DFT results

r2SCAN predicts that a sheet of KBiCl4 (remark: doubtful) has an electron effective mass m* of 0.63 m₀. PBE+D3(BJ) gives LiCdPO4 (I-4) an electron effective mass m* of 0.57 m₀. LAK predicts that sodium bismuthate(V) (C2/m, no. 12) has an electron effective mass m* of 0.37 m₀. r2SCAN gives Ba2ZrHfO6 (Fm-3m) an electron effective mass m* of 0.51 m₀. PBEsol gives Al2TiO5 (Cmc21) (+1% uniaxial strain along [010]) (remark: doubtful) an electron effective mass m* of 2.95 m₀. LDA predicts that Ca2 O5 Zn3 (R3m, no. 160) has an electron effective mass m* of 0.24 m₀. PBE gives 10H-silicon carbide (P3m1, no. 156) (P = 15 GPa) an electron effective mass m* of 0.47 m₀. As measured, SiC (α, P63mc) at ambient pressure has an electron mass of 0.6 m_e (averaged effective mass). PBE predicts that hexagonal potassium antimonide (P = 2 GPa) has an electron effective mass m* of 0.15 m₀. LDA gives HfSnSi2O8 (I-4m2) an electron effective mass m* of 0.42 m₀. r2SCAN predicts that Ge1 N8 Sn5 (I-4, no. 82) has an electron effective mass m* of 0.10 m₀. PBE predicts that Mg3ZnO4 (Pm-3m) (-3% uniaxial strain along [111]) has an electron effective mass m* of 0.27 m₀. optB86b-vdW gives Ge2 N4 Si1 (Cc, no. 9) (-4.5% biaxial (010) strain at constant perpendicular cell length) an electron effective mass m* of 0.48 m₀.